First-principles data

At the r2SCAN+D3(BJ) level, Hf2ZrPt2Se10 in Cm shows an orientationally averaged effective hole mass (harmonic average) of 0.594 m_0 and an energy relative to the composition-weighted average of Hf$_{3}$Pt$_{2}$Se$_{10}$ and Zr$_{3}$Pt$_{2}$Se$_{10}$ in their C2/m forms of 0.229 meV atom⁻¹.

At the TASK level, Rb2Cu2HfTe4 in C222 shows an orientationally averaged effective hole mass (harmonic average) of 1.000 m_0.

At the SCAN+rVV10 level, Bi$_{2}$SeO$_{6}$ in Ccce (remark: doubtful) shows an orientationally averaged effective hole mass (harmonic average) of 1.632 m_0.

According to r²SCAN, ordered ZnAs$_{1.75}$P$_{0.25}$ in P1 has an orientationally averaged effective hole mass (harmonic average) of 0.450 m_0, a median optical transition energy E$_{med}$ of 4.104 eV and an energy relative to the composition-weighted average of ZnP$_{2}$ and ZnAs$_{2}$ in their Pna21 forms of 8.038 meV atom⁻¹.

At the DFT-LDA level, LaCaPTe in R3m shows an orientationally averaged effective hole mass (harmonic average) of 0.321 m_0.

At the r²SCAN level, SnZn$_{2}$SiAs$_{4}$ in I$\bar{4}$2m shows an orientationally averaged effective hole mass (harmonic average) of 0.107 m_0.

At the DFT-LDA level, CsKTe$_{3}$ (cesium potassium telluride) in Cmc2$_{1}$ shows an orientationally averaged effective hole mass (harmonic average) of 1.494 m_0.

At the r²SCAN level, Cs$_{2}$AuBr$_{7}$ (cesium gold bromide) in I4/mmm (remark: doubtful) shows an orientationally averaged effective hole mass (harmonic average) of 0.703 m_0.

According to PBEsol+D3, SiBiTe$_{3}$ in P$\bar{3}$1m (remark: doubtful: the gap is so narrow that the bands may be inverted) has an orientationally averaged effective hole mass (harmonic average) of 0.119 m_0.

According to GAM, BiInSe$_{3}$ (bismuth indium selenide) in Pnma has an orientationally averaged effective hole mass (harmonic average) of 1.102 m_0.

At the r2SCAN+SOC level, yttrium disulfide (YS$_{2}$) in C2/m shows an orientationally averaged effective hole mass (harmonic average) of 1.201 m_0.

According to HSE, ZnGa2S2TeSe in P1 has an orientationally averaged effective hole mass (harmonic average) of 0.405 m_0 and an energy relative to the composition-weighted average of ZnGa$_{2}$S$_{2}$Te$_{2}$ and ZnGa$_{2}$S$_{2}$Se$_{2}$ in their P1 forms of 4.711 meV atom⁻¹.